Simulation summary

* α-B (space group R-3m): optB88-vdW percentage deviation of the relaxed volume from the rev-vdW-DF2 result 0.4 %